formula; symmetry; case; functional; remark; surface energy [J/m2]
ordered Hf0.5Zr0.5Sb0.5As0.5(11-20) surface; P-6m2; 9.7 Å thin film; r2SCAN+SOC; doubtful: it includes the strain energy of another functional's geometry; 1.48
PPd2(111) surface; Fm-3m; 9.8 Å thin film; PET-OMAD-S (machine-learned potential); -; 0.80
NiTi2Zn5(100) surface; I4/mmm; 5.7 Å thin film; DFT-PBEsol; -; 1.70
Cl4Cs2I2Nb(100) surface; I4/mmm; 11.6 Å thin film; PET-OMat-S (machine-learned potential); -; 0.05